DFT results

r2SCAN+rVV10 predicts that the removal of one surface atom as GeBr2(g) on Br-exchanged Ge(110):H (one H per top Ge atom) with 2.2 H per nm² converted to Br (1.36 nm² surface cell) (remark: not checked against measurements; an upper bound) has a removal energy (at the easiest site found, with any ligands taken from the surface) of 4.21 eV.
r2SCAN+rVV10 predicts that the removal of one surface atom as SiF4(g) on initially adsorbate-free 4H-SiC(11-20) bearing 14.9 adsorbed HF per nm² (1.07 nm² surface cell) (remark: not checked against measurements; a rebuilt layer, which a real surface needn't reach; an upper bound) has a removal energy (at the easiest site found, with any ligands taken from the surface) of 3.20 eV.